We ran RPBE//rev-vdW-DF2 on the reaction MoF5* + BH2* → MoF4* + BH2F* on Mo(110) precovered with 23.2 B per nm² (lateral cell area: 1.12 nm²) (remark: a ligand has nearly left the adsorbed molecule; an adsorbed state may be short-lived; the barrier may be too low, as DFT didn't follow the whole path; only an estimate, as no saddle converged; further bonds break past the saddle) and found that its barrier height from the separately adsorbed reactants is 0.92 eV.
We ran optB88-vdW//rev-vdW-DF2 on the surface reaction SiCH3* + H* → CH4* + Si* on the Cu(111) surface (remark: the same calculation in rev-vdW-DF2 missed its lab check; only an estimate, as no saddle converged) and found that its barrier height from the separately adsorbed reactants is 2.04 eV.